Calculated properties

GGA-PBEsol gives FrCoF6 [R-3, #148] a second-order elastic constant C13 of 4.25 GPa, a second-order elastic constant C33 of 30.47 GPa, a second-order elastic constant C44 of 2.18 GPa, a maximum atom-resolved spin moment of 1.320 Bohr magnetons, a Poisson's ratio (Voigt–Reuss–Hill average) of 0.300 and a polycrystalline longitudinal sound velocity of 1.830 km/s.
r2SCAN meta-GGA predicts that SrSiN2 [I-42d, #122] has a second-order elastic constant C13 of 111.6 GPa, a second-order elastic constant C33 of 152.9 GPa, a second-order elastic constant C44 of 98.64 GPa, a Poisson's ratio (Voigt–Reuss–Hill average) of 0.276, a polycrystalline longitudinal sound velocity of 7.410 km/s and a v_t (polycrystal) of 4.124 km/s.
HSE06 hybrid DFT predicts that TaIr2Ni [P4/mmm, #123] has a second-order elastic constant C13 of 242.9 GPa, a second-order elastic constant C33 of 482.9 GPa, a second-order elastic constant C44 of 182.6 GPa, a Poisson's ratio (Voigt–Reuss–Hill average) of 0.290, a polycrystalline longitudinal sound velocity of 5.286 km/s and a v_t (polycrystal) of 2.873 km/s.
DFT-LDA gives Sc2SbS [P-6m2] a second-order elastic constant C13 of 73.59 GPa, a second-order elastic constant C33 of 179.9 GPa, a second-order elastic constant C44 of 76.85 GPa, a Poisson's ratio (Voigt–Reuss–Hill average) of 0.255, a polycrystalline longitudinal sound velocity of 5.668 km/s and a v_t (polycrystal) of 3.250 km/s.
r2SCAN meta-GGA predicts that AuCoS2 [R-3m, #166] has a second-order elastic constant C13 of 72.25 GPa, a second-order elastic constant C33 of 366.2 GPa, a second-order elastic constant C44 of 25.77 GPa, a Poisson's ratio (Voigt–Reuss–Hill average) of 0.317, a polycrystalline longitudinal sound velocity of 4.796 km/s and a v_t (polycrystal) of 2.481 km/s.
GGA-PBEsol predicts that BaPt2Cd [R-3m, #166] has a second-order elastic constant C13 of 14.48 GPa, a second-order elastic constant C33 of 90.83 GPa, a second-order elastic constant C44 of 10.74 GPa, a Poisson's ratio (Voigt–Reuss–Hill average) of 0.308, a polycrystalline longitudinal sound velocity of 3.040 km/s and a v_t (polycrystal) of 1.600 km/s.
GGA-PBEsol predicts that Ga4BP5 [I-4m2, #119] has a second-order elastic constant C13 of 66.14 GPa, a second-order elastic constant C33 of 165.0 GPa, a second-order elastic constant C44 of 74.21 GPa, a Poisson's ratio (Voigt–Reuss–Hill average) of 0.240, a Vickers hardness H_V from an empirical formula of 9.142 GPa and a polycrystalline longitudinal sound velocity of 6.603 km/s.
GGA-PBEsol gives Rh2Co4AlGa5 [I4/mmm, #139] a second-order elastic constant C13 of 160.1 GPa, a second-order elastic constant C33 of 299.9 GPa, a second-order elastic constant C44 of 115.3 GPa, a maximum atom-resolved spin moment of 0.242 Bohr magnetons, a Poisson's ratio (Voigt–Reuss–Hill average) of 0.312 and a polycrystalline longitudinal sound velocity of 5.845 km/s.
GGA-PBEsol predicts that Ca2LaNbO6 [R3] has a second-order elastic constant C13 of 79.24 GPa, a second-order elastic constant C33 of 149.5 GPa, a second-order elastic constant C44 of 47.08 GPa, a Poisson's ratio (Voigt–Reuss–Hill average) of 0.322, a polycrystalline longitudinal sound velocity of 6.245 km/s and a v_t (polycrystal) of 3.198 km/s.
GGA-PBEsol gives Li4HgP2 [R-3m, #166] a second-order elastic constant C13 of 11.66 GPa, a second-order elastic constant C33 of 105.6 GPa and a second-order elastic constant C44 of 1.56 GPa.
GGA-PBEsol gives KRb2TeF [P4/mmm, #123] a second-order elastic constant C13 of 11.44 GPa, a second-order elastic constant C33 of 39.23 GPa, a second-order elastic constant C44 of 13.51 GPa, a Poisson's ratio (Voigt–Reuss–Hill average) of 0.238, a polycrystalline longitudinal sound velocity of 3.207 km/s and a v_t (polycrystal) of 1.879 km/s.
DFT-LDA gives Ni2CuPb [I4/mmm, #139] a second-order elastic constant C13 of 162.9 GPa, a second-order elastic constant C33 of 199.2 GPa, a second-order elastic constant C44 of 64.83 GPa, a Poisson's ratio (Voigt–Reuss–Hill average) of 0.387, a polycrystalline longitudinal sound velocity of 4.323 km/s and a v_t (polycrystal) of 1.858 km/s.
GGA-PBEsol gives Co4Zn [I4/m, #87] a second-order elastic constant C13 of 178.5 GPa, a second-order elastic constant C33 of 269.0 GPa, a second-order elastic constant C44 of 132.8 GPa, a maximum atom-resolved spin moment of 1.539 Bohr magnetons, a Poisson's ratio (Voigt–Reuss–Hill average) of 0.319 and a polycrystalline longitudinal sound velocity of 5.931 km/s.
GGA-PBEsol gives Cd2AgGaTe4 [I-42m, #121] a second-order elastic constant C13 of 38.62 GPa, a second-order elastic constant C33 of 57.44 GPa, a second-order elastic constant C44 of 21.65 GPa, a Poisson's ratio (Voigt–Reuss–Hill average) of 0.343, a polycrystalline longitudinal sound velocity of 3.340 km/s and a v_t (polycrystal) of 1.633 km/s.
r2SCAN meta-GGA gives In4PAs3 [I-42m, #121] a second-order elastic constant C13 of 47.14 GPa, a second-order elastic constant C33 of 86.64 GPa, a second-order elastic constant C44 of 40.53 GPa, a Poisson's ratio (Voigt–Reuss–Hill average) of 0.284, a Vickers hardness H_V from an empirical formula of 4.584 GPa and a polycrystalline longitudinal sound velocity of 4.342 km/s.
GGA-PBEsol gives Fe2CoPd2Ni [P4mm, #99] a second-order elastic constant C13 of 166.7 GPa, a second-order elastic constant C33 of 287.8 GPa, a second-order elastic constant C44 of 125.0 GPa, a maximum atom-resolved spin moment of 2.902 Bohr magnetons, a Poisson's ratio (Voigt–Reuss–Hill average) of 0.304 and a polycrystalline longitudinal sound velocity of 5.775 km/s.